* zinc iron tantalum oxide Zn₂FeTa₂O₈ (space group C2/c): r²SCAN+U formation energy -2.50 eV/atom
* silver copper nickel chloride AgCu₂NiCl₆ (space group P-1): r²SCAN+U formation energy -0.74 eV/atom
* intermetallic BaLaMg₁₀ (space group Pmmm): DFT (r2SCAN) mean Bader basin volume (Ba) 33.0 Å³, mean Bader basin volume (La) 31.6 Å³, mean Bader basin volume (Mg) 26.8 Å³
* intermetallic NbVWMo₂ (space group P2₁/m): DFT (r2SCAN) field gradient Vzz (Nb) -0.94 ×10²¹ V/m², field gradient's asymmetry (Nb) 0.67, quadrupole coupling size (Nb) 7.26 MHz, highest NQR line (Nb) 1.17 MHz, field gradient Vzz (V) -0.30 ×10²¹ V/m², field gradient's asymmetry (V) 0.12
* Hf4Ag3Au (space group P4mm): DFT (r2SCAN) mean Bader basin volume (Hf) 17.9 Å³, mean Bader basin volume (Ag) 19.9 Å³, mean Bader basin volume (Au) 23.1 Å³
* cesium lanthanum cerium selenide Cs₂La₂CeSe₆ (space group C2/m): r²SCAN+rVV10 elastic constant (C46) 5.1 GPa
* intermetallic Sr₂NiZn₂ (space group C2/m): DFT (r2SCAN) width of hyperbolic range 0.00 eV, mean interband ε2 from 800 to 2500 nm 33
* calcium tin oxide Ca₃Sn₂O₇ (space group Cmcm): DFT (r2SCAN) density 4.95 g/cm³